r2SCAN+D3(BJ) gives HgTcF6 (C2/m) ([001]–[010] shear strain: +1.12%) an average nearest-neighbor distance of 1.963 Å, a shortest F–neighbor distance in the first coordination shell of 1.855 Å and a longest center-to-vertex distance in the F coordination polyhedron of 1.948 Å. PBEsol gives Cd5Zn2Se3Te4 (Imm2) (on the lattice of Pb5Zn2Se3Te4) an average nearest-neighbor distance of 2.805 Å and an average Cd-site bond length (6 nearest neighbors) of 3.083 Å.